First-principles data

At the r2SCAN+rVV10 level, Ag2Cl5Sc (Cmcm) shows a c-axis hole effective mass of 1.7 m_0, a m*h,a of 3.3 m_0 and a b-axis hole mass mh,b of 29 m_0.
At the r2SCAN+rVV10 level, Cl4I2K2Tc (C2/m) shows a hole effective mass along a direction 25° from [101] of 1.6 m_0, a b-axis hole mass mh,b of 5.0 m_0 and a hole effective mass along a direction 8° from [10−1] of 6.6 m_0.
At the r2SCAN+rVV10 level, C10H11ClN3O4P (P-1) shows a m* of holes at 3° from the a-axis of 6.8 m_0 and an effective hole mass along a direction 4 degrees from the crystallographic b axis of 42 m_0.
At the r2SCAN+rVV10 level, W2SeS3 (Pm) shows a m*h,a of 0.69 m_0, a b-axis hole mass mh,b of 0.69 m_0 and a mh* (⊥ ab plane) of 0.79 m_0.
According to r2SCAN+rVV10, Cs4HI2Br (P2/m) has a b-axis hole mass mh,b of 6.3 m_0, a hole effective mass along a direction 2° from [10−1] of 16 m_0 and a hole effective mass along a direction 2° from [101] of 34 m_0.
At the r2SCAN+rVV10 level, C9H6N12S4Zn4 (R3m) shows a valence-band hole effective mass within the ab plane of 4.1 m_0 and a c-axis hole effective mass of 7.7 m_0.
According to r2SCAN+rVV10, C12H20N2O5 (P-1) has a m* of holes at 27° from the a-axis of 8.6 m_0 and a hole effective mass along a direction 6° from [101] of 28 m_0.
At the r2SCAN+rVV10 level, Na3NdPr2Se6 (C2/m) shows a mh* (⊥ ab plane) of 0.60 m_0, a m*h,a of 1.8 m_0 and a b-axis hole mass mh,b of 1.8 m_0.
At the r2SCAN+rVV10 level, C15H12Cl2N2 (P-1) shows a hole eff. mass (27° from bc-plane normal) of 3.9 m_0, a hole effective mass along a direction 2° from [101] of 6.6 m_0 and an effective hole mass at 2 degrees from the direction perpendicular to the a–c plane of 49 m_0.
According to r2SCAN+rVV10, CdCu2I4 (P-42m) has a valence-band hole effective mass within the ab plane of 1.1 m_0 and a c-axis hole effective mass of 1.6 m_0.
At the r2SCAN+rVV10 level, Cl6DyNa3 (P21/c) shows a hole effective mass mh* at 4° from the (001) normal of 1.7 m_0, a m* of holes at 4° from the a-axis of 7.7 m_0 and a b-axis hole mass mh,b of 9.7 m_0.
According to r2SCAN+rVV10, Cs2K2HgSb2 (R-3m) has a valence-band hole effective mass within the ab plane of 1.8 m_0 and a c-axis hole effective mass of 1.1 m_0.
According to r2SCAN+U, Ca3CoMnO6 (C2/c) has a hole effective mass mh* at 39° from the (001) normal of 2.3 m_0, a m* of holes at 39° from the a-axis of 2.4 m_0 and a b-axis hole mass mh,b of 16 m_0.
According to r2SCAN+U, Ba2NpO6U (P-1) has a hole effective mass along a direction 12° from [1−10] of 1.8 m_0, a hole effective mass along a direction 5° from [110] of 2.2 m_0 and a hole effective mass mh* at 12° from the (001) normal of 7.9 m_0.
At the r2SCAN+U level, MgNb4O12V (P1) shows a hole effective mass along a direction 2° from [101] of 9.9 m_0 and a hole effective mass along a direction 19° from [10−1] of 20 m_0.
According to r2SCAN+U+rVV10, AgBr5FeK (C2/c) has a m* of holes at 3° from the c-axis of 1.1 m_0, a b-axis hole mass mh,b of 7.0 m_0 and a hole eff. mass (3° from bc-plane normal) of 9.6 m_0.
At the r2SCAN+rVV10 level, C4H6N2O7SSr (P-1) shows a hole effective mass along a direction 16° from [110] of 2.2 m_0 and a hole effective mass along a direction 2° from [1−10] of 2.7 m_0.
According to r2SCAN+rVV10, Tl2TeF (C2/m) has a b-axis hole mass mh,b of 0.51 m_0, a hole effective mass along a direction 31° from [101] of 0.60 m_0 and a hole effective mass along a direction 21° from [10−1] of 0.96 m_0.
According to r2SCAN+rVV10, Se4SiSr2 (Ama2) has a m*h,a of 1.1 m_0, a b-axis hole mass mh,b of 1.3 m_0 and a c-axis hole effective mass of 2.3 m_0.
At the r2SCAN+rVV10 level, Mo2S4Se2V (P3m1) shows a valence-band hole effective mass within the ab plane of 0.82 m_0 and a c-axis hole effective mass of 4.5 m_0.
According to r2SCAN+U, double perovskite CrFeLa2O6 (P21/c) has a b-axis hole mass mh,b of 3.9 m_0, a hole eff. mass (15° from bc-plane normal) of 5.2 m_0 and a m* of holes at 15° from the c-axis of 6.1 m_0.
At the DFT (r2SCAN) level, LuGaTeO6 (P312) shows a valence-band hole effective mass within the ab plane of 8.7 m_0 and a c-axis hole effective mass of 3.0 m_0.
At the r2SCAN+rVV10 level, IRa2Sb (R-3m) shows a valence-band hole effective mass within the ab plane of 2.2 m_0 and a c-axis hole effective mass of 8.7 m_0.
At the r2SCAN+rVV10 level, Tl2PbThSe4 (P2/m) shows a b-axis hole mass mh,b of 0.20 m_0, a hole effective mass along a direction 4° from [101] of 0.27 m_0 and a hole effective mass along a direction 8° from [10−1] of 2.4 m_0.